{"compound": "Se6Sn2Ta", "space_group": "#148", "method": "HSE06+D3(BJ)", "N(E) within ~0.4 eV of E_F [states/eV per atom]": 0.183}
{"compound": "Co3NiPt2Si3", "space_group": "#156", "method": "HSE", "N(E) within ~0.4 eV of E_F [states/eV per atom]": 0.281}
{"compound": "Pt3S3Se2Te", "space_group": "#8", "method": "TM", "N(E) within ~0.4 eV of E_F [states/eV per atom]": 0.198}
{"compound": "C2Hf4SbTe", "space_group": "#187", "system": "C-site B, 1 of 8 replaced", "method": "optPBE-vdW", "N(E) within ~0.4 eV of E_F [states/eV per atom]": 0.364}
{"compound": "FeIr2", "space_group": "#11", "system": "neutral missing Ir atom (next to 6 Fe and 6 Ir), 24 atoms/cell", "method": "HSE", "N(E) within ~0.4 eV of E_F [states/eV per atom]": 0.582, "spin polarisation near the Fermi level [%]": -3.60, "total magnetization of the cell [Bohr magnetons]": 0.796, "maximum local spin moment [Bohr magnetons]": 3.545}
{"compound": "L12 Rh3Ti", "system": "Rh-site Y, 1 of 24 replaced", "method": "HSE", "N(E) within ~0.4 eV of E_F [states/eV per atom]": 0.550}
{"compound": "V5S4", "space_group": "I4/m", "system": "C substituting for S, 1 in 12", "method": "r2SCAN+SOC", "N(E) within ~0.4 eV of E_F [states/eV per atom]": 0.598}
{"compound": "PdPt9Ti2", "space_group": "#123", "system": "Pt-site Ag (site 2 of 4), 1 of 18 replaced", "method": "SCAN+rVV10", "N(E) within ~0.4 eV of E_F [states/eV per atom]": 0.643}
{"compound": "ScZr2P", "space_group": "Cmcm", "method": "MS-PBEl", "N(E) within ~0.4 eV of E_F [states/eV per atom]": 0.856}
{"compound": "Pa3P4", "space_group": "I-43d", "system": "neutral H interstitial, 28-atom cell", "method": "HISS", "N(E) within ~0.4 eV of E_F [states/eV per atom]": 0.646}
{"compound": "Br5ClIrLi2", "space_group": "#1", "method": "r2SCAN+D3(BJ)", "N(E) within ~0.4 eV of E_F [states/eV per atom]": 0.651, "mixing enthalpy with respect to R-3 Li2IrCl6 and R-3 Li2IrBr6 [meV/atom]": 1.702}
{"compound": "Pt2Rh5", "space_group": "#139", "system": "neutral missing Rh atom (site 1 of 3), 35 atoms/cell", "method": "HSE", "N(E) within ~0.4 eV of E_F [states/eV per atom]": 0.979}
{"compound": "BiSc4Te3", "space_group": "#65", "method": "HSE", "N(E) within ~0.4 eV of E_F [states/eV per atom]": 0.535, "shear modulus (VRH average) [GPa]": 33.85, "Young's modulus (Voigt–Reuss–Hill average) [GPa]": 87.21, "Poisson's ratio from the Hill-averaged bulk and shear moduli": 0.288, "aggregate compressional wave velocity V_P [km s⁻¹]": 4.256, "v_t (polycrystal) [km s⁻¹]": 2.322}
{"compound": "CaIn2Pd4Sn", "space_group": "#166", "method": "r2SCAN-L", "N(E) within ~0.4 eV of E_F [states/eV per atom]": 0.349}
{"compound": "Zr3Ag3S8", "space_group": "R-3m", "system": "Hf substituting for Zr, 1 in 6", "method": "r2SCAN+SOC", "remark": "doubtful: the cells may differ in a second way, such as a distortion that only some of them made, so their differences needn't come from the stated change", "N(E) within ~0.4 eV of E_F [states/eV per atom]": 0.253}
{"compound": "AuSc", "space_group": "#221", "system": "Sc-site Cd, 1 of 16 replaced", "method": "HSE03", "N(E) within ~0.4 eV of E_F [states/eV per atom]": 0.534}
{"compound": "Cu2La2O5", "space_group": "#55", "system": "Cu-site Cd, 1 of 8 replaced", "method": "TM", "N(E) within ~0.4 eV of E_F [states/eV per atom]": 0.226}
{"compound": "La4Ni3Pb4", "space_group": "#146", "system": "neutral Ni on the Pb site (7-fold site), 33 atoms/cell", "method": "r²SCAN", "N(E) within ~0.4 eV of E_F [states/eV per atom]": 0.691}
{"compound": "W5TaMo3", "space_group": "Imm2", "method": "GGA-PBEsol", "N(E) within ~0.4 eV of E_F [states/eV per atom]": 0.468, "mixing enthalpy with respect to I4/mmm W5Mo4 and I4/mmm W5Ta4 [meV/atom]": -35.38}
{"compound": "MoSi2-type PdTi2", "method": "SOGGA", "N(E) within ~0.4 eV of E_F [states/eV per atom]": 0.782}
{"compound": "ordered Sn0.5Ge0.5", "space_group": "#8", "system": "neutral Li interstitial, 36 atoms/cell", "method": "SG4", "N(E) within ~0.4 eV of E_F [states/eV per atom]": 0.163}
{"compound": "BaMo3Te3", "space_group": "#176", "method": "r²SCAN", "N(E) within ~0.4 eV of E_F [states/eV per atom]": 0.522}
{"compound": "Y3Si2", "space_group": "P4/mbm", "system": "neutral Si vacancy, 30-atom cell", "method": "mBEEF", "N(E) within ~0.4 eV of E_F [states/eV per atom]": 0.774}
{"compound": "TaZnAl2", "space_group": "P4/mmm", "system": "Mo substituting for Ta, 1 in 8", "method": "HISS", "N(E) within ~0.4 eV of E_F [states/eV per atom]": 0.324}
{"compound": "MoSi2V5", "space_group": "#115", "system": "vanadium-site Fe (site 1 of 2), 1 of 20 replaced", "method": "r2SCAN+rVV10", "N(E) within ~0.4 eV of E_F [states/eV per atom]": 0.868}
{"compound": "CoCu7", "space_group": "#10", "method": "r²SCAN", "N(E) within ~0.4 eV of E_F [states/eV per atom]": 0.402, "spin polarisation near the Fermi level [%]": -30.19, "maximum local spin moment [Bohr magnetons]": 1.841}
{"compound": "nine-layer rhombohedral barium ruthenate", "system": "Ba-site Rb (site 2 of 2), 1 of 6 replaced", "method": "r2SCAN+SOC", "N(E) within ~0.4 eV of E_F [states/eV per atom]": 0.582}
{"compound": "Ge2Mn6P", "space_group": "#189", "system": "neutral Mn on the Ge site, 27 atoms/cell", "method": "GGA-PBEsol", "remark": "doubtful: it relaxed to a cell whose proportions differ from the given one's by over 8%", "N(E) within ~0.4 eV of E_F [states/eV per atom]": 0.968, "spin polarisation near the Fermi level [%]": 27.04, "total magnetization of the cell [Bohr magnetons]": 27.01, "maximum local spin moment [Bohr magnetons]": 2.665}
{"compound": "Cu5Pt3", "space_group": "#166", "system": "neutral Pt on the Cu site (site 1 of 3), 32 atoms/cell", "method": "HSE", "N(E) within ~0.4 eV of E_F [states/eV per atom]": 0.371}
{"compound": "Ag5Se6Sn", "space_group": "#12", "system": "neutral Se on the Ag site (site 2 of 3), 36 atoms/cell", "method": "GGA-PBEsol", "N(E) within ~0.4 eV of E_F [states/eV per atom]": 0.402}
{"compound": "LaSc2Zn", "space_group": "#123", "method": "r2SCAN+SOC", "N(E) within ~0.4 eV of E_F [states/eV per atom]": 1.139}
{"compound": "MAX-phase InNZr2", "method": "rMS-RPBEl", "N(E) within ~0.4 eV of E_F [states/eV per atom]": 0.401}